DFT results

α-cristobalite SiO2(101) terminated by 4.9 non-geminal single silanol groups per nm², reaction O-HfCl3* + MeOH → O-HfCl2(OMe)* + HCl (co-reactant's ligand exchange; following O-H* + HfCl4 → O-HfCl3* + HCl; the grafted Hf is bonded to one O and one OH of the surface), 1.63 nm² cell by rev-vdW-DF2//r²SCAN+rVV10 (remark: r2SCAN+rVV10 missed its lab check on barriers) -> activation energy from the adsorbed state 0.96 eV, E_TS − E(separated reactants) -0.12 eV, reverse barrier from the adsorbed products 0.11 eV, overall activation energy, largest rise from any state to a later one, with desorption included 1.20 eV
Ge(110) surface with its remaining dangling bonds terminated by H, reaction SiCl4(g) → SiCl3* + Cl* (dissociative adsorption) at two bonded surface atoms (bare Ge and bare Ge), 1.36 nm² cell by HSE06-D3(BJ)//r²SCAN+rVV10 with a ωB97M-V cluster correction (remark: r2SCAN+rVV10 missed its lab check on barriers) -> activation energy from the adsorbed state 0.67 eV, E_TS − E(separated reactants) 0.17 eV, activation energy of the reverse reaction 1.83 eV, max(E_j − E_i) over all states i and later states j of the reaction path 0.67 eV
Si(100)-(2×1), with one Br on each dimer atom, etch step (*Si)2SiBr2 → the surface without it + SiBr2(g) (SiBr2 leaving; once the site has reacted with 1 HBr), 1.18 nm² cell by rev-vdW-DF2//r²SCAN+rVV10 (remark: r2SCAN+rVV10 missed its lab check on barriers; includes the strain of a crowded layer) -> activation energy 1.50 eV, reverse barrier from the adsorbed products 0.17 eV, overall energy barrier, desorption included (largest energy rise from any state to any later state) 1.83 eV
(0001) surface of AlN, hydrogen-terminated away from the reaction site, reaction H2(g) + C2H5* → H* + C2H6(g) (exchange with a surface group; the molecule's H atom bonds to the surface group's C atom, and the rest of the molecule stays on the surface) at a surface Al atom, H on three top atoms in four, a neighbouring Al bears H, 1.00 nm² cell by RPBE//r²SCAN+rVV10 (remark: not checked against measurements; the saddle covers only part of the step) -> activation energy from the adsorbed state 0.99 eV, E_TS − E(separated reactants) 0.89 eV, reverse barrier relative to an intermediate state 1.15 eV
amorphous Ta2O5 with 4.7 OH/nm², reaction O-H* + MoOCl4 → O-MoCl4(OH)*, 1.27 nm² cell by HSE06-D3(BJ)//r²SCAN+rVV10 (remark: r2SCAN+rVV10 missed its lab check on barriers; includes a surface proton's move; one patch of a glass that a learned potential made; the slab has a lower form) -> activation barrier from the adsorbed state 0.79 eV
organosilicate glass (SiCOH) with two methyl groups to three Si (modelled as Si27C18O45H54), reaction Si-O + HF → Si-F + H-O of one molecule with one Si-O bond, at the bond with the lowest transition state found by r²SCAN on r²SCAN+rVV10 geometries (remark: barely checked against measurements; the glass is a bond-switching model; probably about 0.2 eV too low, to judge by coupled cluster on molecules) -> activation energy relative to the molecule's lowest-energy state next to the bond 1.01 eV
clean Ge(001)-(2×1), reaction PH3(g) → PH2* + H* (dissociative adsorption; PH2 goes to the Ge atom and H to the Sn atom) at neighbouring atoms of two dimers in one row (bare Ge and bare Sn), 2.56 nm² cell by r²SCAN+rVV10 (remark: this method missed its lab check on barriers) -> activation energy from the adsorbed state 0.82 eV, E_TS − E(separated reactants) -0.20 eV, activation energy of the reverse reaction 0.74 eV
clean TiN(100), reaction [C2H3O2]* + Mo(C6H6)2 → [C2H3O2]Mo(C6H6)* + C6H6 at a full inhibitor layer of acetic acid (bound by AcOH → C2H3O2* + ½ H2; 5.6 per nm²), less one molecule per cell,, 1.78 nm² cell by rev-vdW-DF2//r²SCAN+rVV10 (remark: not checked against measurements; from a constrained structure, not a true saddle) -> activation barrier from the adsorbed state 3.62 eV
bare Pt(111), reaction RuO4 → RuO3* + O* (dissociative adsorption), 1.07 nm² cell by r²SCAN+rVV10 (remark: this method missed its lab check on barriers; a structure isn't fully relaxed) -> activation energy from the adsorbed state 0.60 eV
(0001) surface of β-Si3N4 terminated by F (6.0 nm⁻²) and NH (6.0 nm⁻²), etch step (*N)2SiF2 + HF(g) → (*N)SiF3 + *NH (HF breaking the Si-N back bond; once the site has reacted with 1 HF; the site also has a dative bond to *NH2), 1.50 nm² cell by HSE06-D3(BJ)//r²SCAN+rVV10 with a CCSD(T) cluster correction (remark: r2SCAN+rVV10 missed its lab check on barriers; a lower adsorbed state, with the proton already passed, may exist) -> activation energy from the adsorbed state 1.13 eV
H-terminated Si(001)-(2×1) with a nearby top-layer Ge atom (one atom, nearest equivalent site not bonded to the reaction site), reaction H* + H* → H2(g) (recombinative desorption) at neighbouring atoms of two dimers in one row (Si-H and Si-H), 2.36 nm² cell by ωB97M-V//r²SCAN+rVV10 (remark: r2SCAN+rVV10 missed its lab check on barriers) -> activation energy 2.84 eV, reverse barrier from the adsorbed products 0.18 eV, overall activation energy, largest rise from any state to a later one, with desorption included 2.84 eV
amorphous phase of Ga2O3, reaction Ga-O + H2O → Ga-OH + H-O of one molecule with one Ga-O bond, at one 1.79 Å bond picked for a low product, with the attacked Ga bonded to 4 O, and the leaving O to 2 Ga at an angle of 103° to the bond by r²SCAN+rVV10 (remark: barely checked against measurements; a learned potential made the glass; other bonds change too; probably about 0.2 eV too low, to judge by coupled cluster on molecules; the search is unsure in glasses with a metal; includes the molecule's move from another atom, where it may react more easily; the attacked bond doesn't fully break) -> activation energy relative to the molecule's lowest-energy state next to the bond 0.62 eV